Calculated properties

- reaction Mo(N(CH3)2)4(g) + 3 CH3CH2OH(g) → Mo(s) + HN(CH3)2(g) + 3 CH3CHO(g) + 3/2 C2H2(g) + 3 HCN(g) + 17/2 H2(g): optB88-vdW//rev-vdW-DF2 (remark: this method missed its lab check, putting depositions too far uphill) E_elec(products) − E_elec(reactants) 11.50 eV, free energy of reaction, ΔG_r, at 200 °C and a partial pressure of 1 bar for each gas 0.58 eV, free energy of reaction, ΔG_r, at 300 °C and a partial pressure of 1 bar for each gas -1.22 eV, free energy of reaction, ΔG_r, at 400 °C and a partial pressure of 1 bar for each gas -3.04 eV
- gas-phase dissociative ionization e⁻ + MoCp2 → MoCp⁺ + Cp + 2 e⁻: ωB97M-V//ωB97X-D3(BJ) (remark: not checked against measurements) reaction threshold energy from thermochemistry at 0 K 11.18 eV
- aqueous NH3OH⁺ ion, singlet, protonated at O on N and amine N; ligand, in any protonation state: hydroxylamine: ωB97M-V/SMD//B3LYP-D4 with no outer waters HOMO energy -12.631 eV, LUMO eigenvalue (state may have diffuse character) 1.065 eV, continuum-model energy of solvation -352.3 kJ/mol, magnitude of the dipole moment with the center of mass as origin 4.61 D
- a-SiO2 (4.1 Si-CH3/nm²), O atom (in OH; bonded to H, and to C of the surface; accepting an H bond from O, donating an H bond to O) of reacted H2O2 (split into OH (on Si) and CH4O (with CH3 from the slab, with no bond to the surface)), adsorbate coverage of 0.69 per nm²: r2SCAN+rVV10 (remark: one small patch, and a learned potential made the glass; other products may be lower) d_O-H 0.97 Å, distance from adsorbate O to the bonded surface C atom 1.43 Å, H···A hydrogen-bond length (accepted from O) 1.69 Å, H···O distance of the donated hydrogen bond 2.02 Å, height relative to the topmost heavy atom of the surface before adsorption -0.2 Å